First-principles data

Crystal  Space group  Functional  Remark  Energy of mixing ΔE_mix (reference states: Pd2Ge and Pt2Ge, both in space group P-62m) [meV/atom]
orthorhombic Pd2Pt4Ge3  Amm2, orthorhombic  DFT (PBE)  doubtful: it includes the strain energy of another functional's geometry  5.868